At the HSE06 level, a C DB with three Si nearest neighbours near the interface of SiO2/4H-SiC, polar faces (0.8 Å into the 4H-SiC from interface 2, the C face, (000-1), of 4H-SiC against SiO2, total charge -1, reaction: C-H + H in a bond of the channel → bare C + H2) (remark: one path at one site in one model; the bonds that change differ from those named; only one step of a longer route, starting from an intermediate; this method missed its lab check) shows an energy of the initial state relative to the neutral dangling bond alone, H2 in the gas and an electron at the conduction edge of 4H-SiC of -2.70 eV.